DFT results

With RPBE, we obtain for the (100) surface plane of Cu₃P (space group I-43d) an adsorption energy of whole O2 in RPBE of -0.89 eV. With RPBE, we obtain for the (010) surface plane of PtGe₄ (space group Ccce) an adsorption energy of whole O2 in RPBE of -0.71 eV.